With rev-vdW-DF2, we obtain for the reaction HI* → H* + I* on Ru(0001) precovered with 1.3 cod per nm² (1.59 nm² cell, cod: 1,5-cyclooctadiene) (remark: this method missed its lab check on clean surfaces' barriers; the saddle is mainly another motion than the bond's breaking) an E_TS − E_IS, with the adsorbed reactant as initial state of 0.18 eV and an E_a,rev (from separately adsorbed products) of 2.55 eV.

With ωB97X-D3(BJ), we obtain for the reactant complex of the gas-phase protolysis Ti(N(CH3)2)3Cp + HCOOH → Ti(N(CH3)2)3(HCOO) + CpH (S = 0) a Ti–C separation for the bond that undergoes scission in the reaction of 2.36 Å, a Mayer bond order of the reaction's scissile Ti–C bond of 1.95, a H–O separation for the bond that undergoes scission in the reaction of 1.06 Å, a Mayer bond order of the reaction's scissile H–O bond of 0.78, a d(Ti–O) for the bond formed by the reaction of 3.75 Å and a Mayer bond order for the titanium–oxygen bond established in the course of the reaction of 0.03.

With RPBE, we obtain for a Si dangling bond (backed by three Si, a centre of the Pb family) near the interface of SiO2 on Si0.75Ge0.25(110) strained to Si (0.9 Å into the Si0.75Ge0.25 from interface 1, total charge 0, reaction: Si-H + H2O → Si-OH + H2) (remark: one path at one site in one model; not checked against measurements) a forward reaction barrier of 1.49 eV, an E_a,rev of 1.83 eV and a ΔE_rxn of -0.35 eV.

With LAK on r²SCAN geometries, we obtain for an O atom (bonded to 1 Ga and 3 Zn; 3.39 Å from the defect) at interstitial H (charge -1; as a hydroxyl; nearest metals Zn at 2.5 Å, Zn at 2.5 Å, Zn at 3.3 Å, Zn at 3.4 Å and Zn at 3.6 Å) in amorphous Ga-Zn-O with Ga:Zn = 1:5 (remark: such values missed their lab check; a learned potential made the glass; it may ionize in a larger cell; metals trap two of the electrons, and in HSE06 such forms are almost never as stable as charge +1) a ¹⁷O quadrupolar coupling constant C_Q of 3.82 MHz.

Calculations on a complex of a B-for-Si substitution and a Mg-for-Si substitution in 4H-carborundum (4H polytype, charge -2, spin 1/2, on the quasi-cubic site of Si and the quasi-cubic site of Si, about C1 symmetry, nucleus: Mg with 4 C at 2.07 to 2.20 Å, part of the defect, 2.2 Å from the atom with the most spin) with HSE06 yield a magnesium-25 quadrupole coupling constant eQV_zz/h of 14.4 MHz, a η_EFG of 0.17, a site spin magnetisation (Voronoi-cell integration) of 0.063 electrons, a spin-up minus spin-down p occupation in the atom's PAW sphere of 0.017 electrons and an atomic d spin population ρ_d (PAW sphere) of 0.006 electrons.

Calculations on the exit-channel complex of the protolysis AlH(CH3)2(g) + H2O2(g) → AlH(CH3)(OOH)(g) + CH4(g) (S = 0) with ωB97X-D3(BJ) yield an entropy relative to the separated reactants at 298 K and 1 bar of -134.8 J/(mol K) and a net charge of the first reactant fragment from Hirshfeld population analysis of 0.12 e.

With G0W0@ωB97X-D3(BJ)//ωB97X-D3(BJ), we obtain for gaseous BiI3 (name: bismuth triiodide) an IE of occupied level 1, numbered from the top with degenerate levels merged of 9.5 eV.

With r2SCAN, we obtain for an O atom (bonded to 4 In; 3.66 Å from the defect) at an O vacancy holding one H (charge +1; as H on metal; the missing O was bonded to 3 In and 1 Ga; nearest metals In at 2.2 Å, In at 2.2 Å, In at 2.2 Å, Ga at 2.3 Å and Ga at 4.0 Å) in amorphous In-Ga oxide (In:Ga = 2:1) (remark: such values missed their lab check; a learned potential made the glass) a ¹⁷O quadrupolar coupling constant C_Q of -2.04 MHz and a quadrupolar asymmetry of 0.21.

With HSE06, we obtain for a complex of a Cu-for-Zn substitution and an O-site vacancy in wurtzite zinc monoxide (P6_3mc) (M_tot = 1 μ_B at q = +2, M_tot = 0 μ_B at q = +1) a trap level E_t − E_v (2+/1+) of 1.63 eV and a trap depth E_c − E_t (2+/1+) of 0.92 eV.

Calculations on the complexation equilibrium [Pd(H2O)4]²⁺ + I⁻ ⇌ [PdI(H2O)3]⁺ + H2O in water with ωB97M-V/SMD//B3LYP-D4 with no outer waters (remark: this method missed its lab check; the method's mean absolute error on like measurements is 9.3 log units) yield a common logarithm of the equilibrium binding constant at 25 °C of 14.3 and a standard Gibbs free energy change for the reaction at 25 °C of -81.4 kJ/mol.

Calculations on the removal of one surface atom as TiF4(g) on initially bare tetragonal SrTiO3(001), TiO2-ended, after adsorbing 14.9 HF per nm² (1.21 nm² cell) with RPBE//r²SCAN+rVV10 (remark: not checked against measurements; a rebuilt layer, which a real surface needn't reach; an upper bound) yield a ΔE_rem (minimum over sites found, any ligands supplied by the surface) of 1.94 eV.

With HISS + one-dimensional multiphonon theory with HSE06 coupling, we obtain for a complex of a Ge-site vacancy and an O interstitial in zincblende Si0.5Ge0.5 (F-43m) (chemically ordered alloy, total spin moment of 1 μ_B in the -1 charge state and 0 μ_B in the -2 charge state) (remark: the same atoms are lower as another defect; such values missed their lab check badly, and real capture can be far faster) a direct nonradiative multiphonon electron capture cross section at T = 300 K, initial charge state -1 of 1.4e-16 cm².